crystal, space group, system, method, remark, defect formation enthalpy ΔHf [eV]
double perovskite Cs2NaSbCl6, #225, "neutral Na_i, 30-atom cell, from the pure elements", LDA, doubtful: it includes the strain energy of another functional's geometry, -0.42
InGa5Se5S, #8, "neutral V_Ga (site 2 of 5), 36-atom cell, from the pure elements", rVV10, -, 2.77
V8Zn, #139, "neutral Vac_V (next to 13 V and 1 Zn), 27-atom cell, Zn-rich", GGA-PBEsol, -, 2.76
CdZn7Se2Te6, Pmm2, "neutral Zn vacancy (site 5 of 5), 32-atom cell, from the pure elements", HSE06, doubtful: it includes the strain energy of another functional's geometry, 3.41
Fe3Co, #139, "neutral O_i, 32-atom cell, Fe-rich", GGA-PBEsol, -, 0.21
GaAlBN3, Cc, "neutral B vacancy, 36-atom cell, from the pure elements", r2SCAN+rVV10, "doubtful: the cell, or its vacuum, may be too small for this result", 7.81
Au4Cu3, #139, "neutral Au_Cu (13-fold site), 35-atom cell, Cu-rich", GAM, doubtful: it includes the strain energy of another functional's geometry, 0.52
La2VRh3As4, #115, "neutral Vac_La, 30-atom cell, from the pure elements", MACE-MPA-0 (machine-learned potential), -, 4.04
Cs2RbInI4, #10, "neutral Cs_Rb, 32-atom cell, from the pure elements", PET-OMat-S (machine-learned potential), -, -0.07
Zn4SSeTe2, #160, "neutral S_Te (site 1 of 2), 32-atom cell, from the pure elements", vdW-DF3-opt1, doubtful: it includes the strain energy of another functional's geometry, -0.78
K3Ta2FeO9, P-3m1, "neutral K vacancy (site 2 of 2), 30-atom cell, from the pure elements", GAM, doubtful: it includes the strain energy of another functional's geometry, 3.39
MgRuCoSi, #216, "neutral Co_Ru, 32-atom cell, from the pure elements", PET-OMat-S (machine-learned potential), -, 0.00